DFT results

A (110)-oriented surface of cubic AgBiSr2 (Fm-3m) (14.0-Å-thick slab) was studied in HSE12s (remark: doubtful: it includes the strain energy of another functional's geometry), where its surface energy equals 0.53 J/m2.
A (11-20)-oriented surface of rhombohedral Al3Pd4Ti (R-3m) (6.5-Å-thick slab) was studied in HSE12 (remark: doubtful: it includes the strain energy of another functional's geometry), where its surface energy equals 1.46 J/m2.
Within DFT (PBEsol), a (100)-oriented surface of tetragonal Cu7GaSi2 (I4/mmm) (4.0-Å-thick slab) (remark: doubtful: the cells may differ in a second way, such as a distortion that only some of them made, so their differences needn't come from the stated change) is found to have a surface energy of 1.14 J/m2.
Within DFT (PBEsol), the (010) surface of FeCo5 (Cmmm) (21.0 Å film) is found to have a surface energy of 3.03 J/m2.
A (10-10)-oriented surface of hexagonal Ca6NiSb2 (P-62m) (21.4-Å-thick slab) was studied in r2SCAN meta-GGA, where its surface energy equals 0.57 J/m2.
A (100)-oriented surface of orthorhombic Al2Ba3Ge2 (Immm) (8.6-Å-thick slab) was studied in SevenNet-0 (machine-learned potential), where its surface energy equals 0.50 J/m2.
Within HSE06 hybrid DFT, the (100) surface of CoPTe (Pmn21) (7.2 Å film) (remark: doubtful: it includes the strain energy of another functional's geometry) is found to have a surface energy of 1.18 J/m2.
Within WC, a (001)-oriented surface of orthorhombic Nb2Si6Ta (C222) (19.7-Å-thick slab) (remark: doubtful: it includes the strain energy of another functional's geometry) is found to have a surface energy of 2.52 J/m2.
Within r2SCAN meta-GGA, a (0001)-oriented surface of rhombohedral Al4Ir2Mn (R-3m) (13.4-Å-thick slab) is found to have a surface energy of 1.79 J/m2.
The (100) surface of CdHgSSe (Pmn21) (6.3 Å film) was studied in DFT (PBEsol), where its surface energy equals 0.27 J/m2.
Within HSE06 hybrid DFT, a (10-10)-oriented surface of hexagonal In3La3Pt2 (P-62m) (13.5-Å-thick slab) (remark: doubtful: it includes the strain energy of another functional's geometry) is found to have a surface energy of 1.13 J/m2.
A (001)-oriented surface of orthorhombic PdScSi (Pnma) (3.7-Å-thick slab) was studied in r2SCAN meta-GGA, where its surface energy equals 1.70 J/m2.
A (100)-oriented surface of tetragonal B2CoFeLa (I-4m2) (5.4-Å-thick slab) was studied in vdW-DF-C09 (remark: doubtful: it includes the strain energy of another functional's geometry), where its surface energy equals 2.85 J/m2.
Within PET-OMat-S (machine-learned potential), a (110)-oriented surface of tetragonal CuHf3 (P4/mmm) (4.4-Å-thick slab) is found to have a surface energy of 1.56 J/m2.
Within DFT (PBEsol), the (100) surface of CoVO4 (C2/m) (5.5 Å film) is found to have a surface energy of 0.75 J/m2.
Within r²SCAN+D3(BJ), a (010)-oriented surface of monoclinic rubidium hydrosulfide (RbHS) (P21/m) (15.1-Å-thick slab) is found to have a surface energy of 0.29 J/m2.
Within HSEsol, the (110) surface of Zr4Ru (I4/m) (11.0 Å film) (remark: doubtful: it includes the strain energy of another functional's geometry) is found to have a surface energy of 1.71 J/m2.
A (010)-oriented surface of monoclinic BiIn3Se6 (P21/m) (8.3-Å-thick slab) was studied in DFT (PBEsol), where its surface energy equals 0.31 J/m2.
A (11-20)-oriented surface of hexagonal CaY3 (P-6m2) (5.4-Å-thick slab) was studied in HSE06 hybrid DFT (remark: doubtful: it includes the strain energy of another functional's geometry), where its surface energy equals 0.86 J/m2.
The (010) surface of Y3Sc2InN6 (Cmmm) (14.2 Å film) was studied in DFT (PBEsol), where its surface energy equals 1.12 J/m2.
Within HSE06 hybrid DFT, a (001)-oriented surface of monoclinic S2Se2V5 (C2/m) (12.9-Å-thick slab) (remark: doubtful: it includes the strain energy of another functional's geometry) is found to have a surface energy of 0.63 J/m2.
A (001)-oriented surface of monoclinic IrK2O4 (C2/m) (17.4-Å-thick slab) was studied in DFT-LDA (remark: doubtful: it includes the strain energy of another functional's geometry), where its surface energy equals 0.52 J/m2.
Within SevenNet-0 (machine-learned potential), the (110) surface of Cr3CAs (Cmcm) (5.6 Å film) (remark: not the ground state) is found to have a surface energy of 1.86 J/m2.
Within HSE06 hybrid DFT, the (110) surface of MnFe5Ni4 (P4mm) (3.4 Å film) (remark: doubtful: it includes the strain energy of another functional's geometry) is found to have a surface energy of 1.73 J/m2.
Within MACE-MPA-0 (machine-learned potential), a (001)-oriented surface of orthorhombic Al6CoRh2Ru3 (Immm) (6.3-Å-thick slab) is found to have a surface energy of 2.14 J/m2.
Within HSE06 hybrid DFT, a (110)-oriented surface of CsCl-type CaPd (Pm-3m) (7.4-Å-thick slab) (remark: doubtful: it includes the strain energy of another functional's geometry) is found to have a surface energy of 0.74 J/m2.
A (110)-oriented surface of tetragonal silver metaborate (AgBO2) (I-42d) (4.9-Å-thick slab) was studied in r2SCAN meta-GGA, where its surface energy equals 0.33 J/m2.
Within MACE-MPA-0 (machine-learned potential), a (110)-oriented surface of cubic AlIrRuTi (F-43m) (6.4-Å-thick slab) is found to have a surface energy of 2.40 J/m2.
Within PBEsol+D3(BJ), the (010) surface of Bi3PS3 (P21/m) (4.1 Å film) (remark: doubtful: it includes the strain energy of another functional's geometry) is found to have a surface energy of 0.56 J/m2.
Within r²SCAN+D3(BJ)+SOC, a (010)-oriented surface of orthorhombic dihafnium nitride (Hf2N) (Pnnm) (10.9-Å-thick slab) (remark: doubtful: it includes the strain energy of another functional's geometry) is found to have a surface energy of 3.01 J/m2.
Within BLYP, a (0001)-oriented surface of tellurium-I (4.0-Å-thick slab) (remark: doubtful: it includes the strain energy of another functional's geometry) is found to have a surface energy of 0.35 J/m2.
Within HSE06 hybrid DFT, a (11-20)-oriented surface of hexagonal scandium monoselenide (ScSe) (P-6m2) (5.4-Å-thick slab) (remark: doubtful: it includes the strain energy of another functional's geometry) is found to have a surface energy of 0.81 J/m2.